Simulation summary

* beta-silicon nitride, substitutional B on the Si site next to substitutional P on the Si site, charge 0, atom: P with 4 N at 1.63 to 1.69 Å, part of the defect: r²SCAN ΔSCF (remark: such values missed their lab check, which had only other elements) P 2p XPS chemical shift vs. P on the Si site (q = +1) -0.78 eV, initial-state component of the P 2p XPS chemical shift, referenced to phosphorus substituting for silicon in the +1 charge state -0.78 eV, final-state component of the P 2p CLS (vs. P_Si with q = +1) 0.00 eV
* α-quartz SiO2 (P3221), Hf on Si's site next to P on Si's site, charge +1, atom: P with 4 O at 1.51 to 1.54 Å, part of the defect: PBEsol ΔSCF on r²SCAN geometries (remark: such values missed their lab check, which had only other elements) P 2p XPS chemical shift vs. P on the Si site (q = +1) -0.37 eV
* indium phosphide (InP), In vacancy defect next to a P vacancy defect, charge -2, atom: P with 3 In at 2.52 to 2.53 Å, 2.2 Å from the defect: PBEsol ΔSCF on r²SCAN geometries (remark: such values missed their lab check, which had only other elements; one k-point can split like atoms by about 0.3 eV) P 2p core-level shift (CLS) referenced to the ideal bulk crystal -0.99 eV